Computed values

crystal, case, functional, remark, "E_sol(Lu), bixbyite Lu₂O₃ consumed, monoclinic HfO₂ released [eV per Lu]", change in vacuum-level discontinuity on dopant incorporation (surface near the dopants minus remote surface) [eV]
"free-standing Hf₀.₅Zr₀.₅O₂ slab (parent phase: tetragonal P42/nmc, orientation: (101), cation layers: 6)", "indexed on a 3.6 × 3.6 × 5.2 Å cell, Hf and Zr in alternate planes, bare, doped with 2 Lu for Hf and 1 O vacancy per 45 Å² cell, dopants in the second cation layer", r2SCAN on r2SCAN+rVV10 geometries, not checked against measurements, -0.607, -1.02